Calculated properties

| Compound | System | Functional | Remark | Zr 3d5/2 core-level shift with respect to the substrate line [eV] |
|---|---|---|---|---|
| bare (1̄11) surface of monoclinic ZrO₂ | surface Zr atom (bonded to 7 O, and to S of the adsorbate; 1.5 Å below the adsorbate-free surface's top heavy atom) beside reacted MeSH (split into CH3S (on Zr) and H (on O)), coverage 0.75 per nm² | PBEsol ΔSCF on r²SCAN+rVV10 geometries | its lab check passed, but had no case like this; other products may be lower; less sure for a transition metal in a compound | 0.01 |